r2SCAN+U predicts that orthorhombic SrFe2AmO6 in No. 31 has a 2p orbital population per O atom (occupied states) of 5.0 and a band center ε_2p − E_VBM of occupied O states of -2.64 eV. r2SCAN predicts that hexagonal BaAlSn in No. 187 has a 5p orbital population per Ba atom (occupied states) of 6.0, a band center ε_5p − EF of occupied Ba states of -13.99 eV, a 3p orbital population per Al atom (occupied states) of 2.6, a band center ε_3p − EF of occupied Al states of -2.75 eV, a 5s orbital population per Sn atom (occupied states) of 1.3 and a band center ε_5s − EF of occupied Sn states of -8.09 eV. r2SCAN gives CuSnP in P-6m2 a 3d orbital population per Cu atom (occupied states) of 9.7, a band center ε_3d − EF of occupied Cu states of -3.54 eV, a 5s orbital population per Sn atom (occupied states) of 1.9, a band center ε_5s − EF of occupied Sn states of -6.11 eV, a 5p orbital population per Sn atom (occupied states) of 2.0 and a 3p orbital population per P atom (occupied states) of 3.9. r2SCAN predicts that rhombohedral ZrTa3Fe8 in No. 160 has a 4d orbital population per Zr atom (occupied states) of 3.2, a band center ε_4d − EF of occupied Zr states of -2.61 eV, a 5d orbital population per Ta atom (occupied states) of 4.1, a band center ε_5d − EF of occupied Ta states of -2.56 eV, a 3d orbital population per Fe atom (occupied states) of 6.7 and a band center ε_3d − EF of occupied Fe states of -2.72 eV. r2SCAN gives tetragonal Mg4Ir3Zn in No. 139 a 5d orbital population per Ir atom (occupied states) of 8.7, a band center ε_5d − EF of occupied Ir states of -2.08 eV, a 3d orbital population per Zn atom (occupied states) of 10 and a band center ε_3d − EF of occupied Zn states of -7.52 eV. r2SCAN predicts that Y2Si(PO4)2(P2O7) in P21212 has a 4d orbital population per Y atom (occupied states) of 1.1, a band center ε_4d − E_VBM of occupied Y states of -3.17 eV, a 3p orbital population per Si atom (occupied states) of 0.9, a band center ε_3p − E_VBM of occupied Si states of -6.12 eV, a 3p orbital population per P atom (occupied states) of 1.1 and a band center ε_3p − E_VBM of occupied P states of -5.13 eV. r2SCAN+rVV10 gives orthorhombic Ca4BiNTe in No. 63 a 5s orbital population per Te atom (occupied states) of 1.8, a band center ε_5s − E_VBM of occupied Te states of -11.46 eV, a 5p orbital population per Te atom (occupied states) of 5.3 and a band center ε_5p − E_VBM of occupied Te states of -3.15 eV. r2SCAN predicts that tetragonal Sr2Rh4GaAs3 in No. 115 has a 4d orbital population per Rh atom (occupied states) of 8.5, a band center ε_4d − EF of occupied Rh states of -2.74 eV, a 4s orbital population per Ga atom (occupied states) of 1.3, a band center ε_4s − EF of occupied Ga states of -6.79 eV, a 4p orbital population per Ga atom (occupied states) of 2.1 and a band center ε_4p − EF of occupied Ga states of -3.25 eV. r2SCAN+rVV10 gives orthorhombic BaCu2SiSe4 in No. 23 a 5p orbital population per Ba atom (occupied states) of 6.0, a band center ε_5p − E_VBM of occupied Ba states of -13.65 eV, a 3d orbital population per Cu atom (occupied states) of 9.8, a band center ε_3d − E_VBM of occupied Cu states of -2.22 eV, a 3p orbital population per Si atom (occupied states) of 2.3 and a 4p orbital population per Se atom (occupied states) of 4.8. r2SCAN gives tetragonal RbCaFe4As4 in No. 123 a 4p orbital population per Rb atom (occupied states) of 6.0, a band center ε_4p − EF of occupied Rb states of -11.93 eV, a 3d orbital population per Fe atom (occupied states) of 6.7, a band center ε_3d − EF of occupied Fe states of -2.83 eV, a 4s orbital population per As atom (occupied states) of 1.7 and a band center ε_4s − EF of occupied As states of -11.16 eV. r2SCAN gives tetragonal Ti4TaIn3 in No. 139 a 5p orbital population per In atom (occupied states) of 2.5 and a band center ε_5p − EF of occupied In states of -2.80 eV. r2SCAN gives BaCa2LaAu4 in R-3m a 5d orbital population per Au atom (occupied states) of 9.8 and a band center ε_5d − EF of occupied Au states of -4.69 eV. r2SCAN predicts that trigonal HfZrSbAs in No. 164 has a 5p orbital population per Sb atom (occupied states) of 3.7, a band center ε_5p − EF of occupied Sb states of -3.18 eV, a 4s orbital population per As atom (occupied states) of 1.5, a band center ε_4s − EF of occupied As states of -12.18 eV, a 4p orbital population per As atom (occupied states) of 3.7 and a band center ε_4p − EF of occupied As states of -4.26 eV. r2SCAN+rVV10 gives triclinic Ca2Al(OH)6I·2H2O in No. 1 a 3p orbital population per Al atom (occupied states) of 0.7, a band center ε_3p − E_VBM of occupied Al states of -4.13 eV, a 2p orbital population per O atom (occupied states) of 5.1, a band center ε_2p − E_VBM of occupied O states of -2.68 eV, a 1s orbital population per H atom (occupied states) of 0.4 and a band center ε_1s − E_VBM of occupied H states of -5.95 eV. r2SCAN+U gives orthorhombic TlFe3F9 in No. 38 a 2p orbital population per F atom (occupied states) of 5.7 and a band center ε_2p − E_VBM of occupied F states of -5.41 eV. r2SCAN+rVV10 predicts that C20H32O2Si4 in P-1 has a 1s orbital population per H atom (occupied states) of 0.7, a band center ε_1s − E_VBM of occupied H states of -4.92 eV, a 3p orbital population per Si atom (occupied states) of 1.5, a band center ε_3p − E_VBM of occupied Si states of -3.80 eV, a 2p orbital population per C atom (occupied states) of 3.2 and a band center ε_2p − E_VBM of occupied C states of -3.40 eV. r2SCAN predicts that orthorhombic ZrAgAu2 in No. 59 has a 4d orbital population per Zr atom (occupied states) of 3.2, a band center ε_4d − EF of occupied Zr states of -2.73 eV, a 4d orbital population per Ag atom (occupied states) of 9.8, a band center ε_4d − EF of occupied Ag states of -5.06 eV, a 5d orbital population per Au atom (occupied states) of 9.6 and a band center ε_5d − EF of occupied Au states of -5.03 eV. r2SCAN gives hexagonal Nb4VS8 in No. 194 a 4d orbital population per Nb atom (occupied states) of 4.1, a 3d orbital population per V atom (occupied states) of 3.7, a band center ε_3d − EF of occupied V states of -2.09 eV, a 3p orbital population per S atom (occupied states) of 4.4 and a band center ε_3p − EF of occupied S states of -3.77 eV. r2SCAN predicts that triclinic AgZnF5 in No. 2 has a 4d orbital population per Ag atom (occupied states) of 8.9, a band center ε_4d − E_VBM of occupied Ag states of -3.64 eV, a 3d orbital population per Zn atom (occupied states) of 9.9, a band center ε_3d − E_VBM of occupied Zn states of -3.56 eV, a 2p orbital population per F atom (occupied states) of 5.6 and a band center ε_2p − E_VBM of occupied F states of -2.90 eV. r2SCAN gives orthorhombic FeCoP2 in No. 31 a 3d orbital population per Fe atom (occupied states) of 7.1, a band center ε_3d − EF of occupied Fe states of -2.17 eV, a 3d orbital population per Co atom (occupied states) of 8.0, a band center ε_3d − EF of occupied Co states of -2.56 eV, a 3p orbital population per P atom (occupied states) of 3.5 and a band center ε_3p − EF of occupied P states of -5.29 eV. r2SCAN gives cubic Gd4IrIn in No. 216 a 5s orbital population per In atom (occupied states) of 1.1, a band center ε_5s − EF of occupied In states of -5.61 eV, a 5p orbital population per In atom (occupied states) of 2.3 and a band center ε_5p − EF of occupied In states of -1.99 eV. r2SCAN predicts that cubic barium neodymium niobate in No. 225 has a 5p orbital population per Ba atom (occupied states) of 5.9, a band center ε_5p − E_VBM of occupied Ba states of -11.15 eV, a 5d orbital population per Nd atom (occupied states) of 1.4, a band center ε_5d − E_VBM of occupied Nd states of -2.29 eV, a 4d orbital population per Nb atom (occupied states) of 2.5 and a band center ε_4d − E_VBM of occupied Nb states of -3.15 eV. r2SCAN gives tetragonal LaIrGeSi2 in No. 107 a 4s orbital population per Ge atom (occupied states) of 1.3, a band center ε_4s − EF of occupied Ge states of -8.90 eV, a 4p orbital population per Ge atom (occupied states) of 2.7, a band center ε_4p − EF of occupied Ge states of -3.58 eV, a 3p orbital population per Si atom (occupied states) of 2.5 and a band center ε_3p − EF of occupied Si states of -4.07 eV. r2SCAN+rVV10 predicts that monoclinic LiNpCl6 in No. 12 has a 6d orbital population per Np atom (occupied states) of 2.4, a 5f orbital population per Np atom (occupied states) of 3.8, a band center ε_5f − E_VBM of occupied Np states of -1.26 eV, a 3p orbital population per Cl atom (occupied states) of 5.3 and a band center ε_3p − E_VBM of occupied Cl states of -2.08 eV.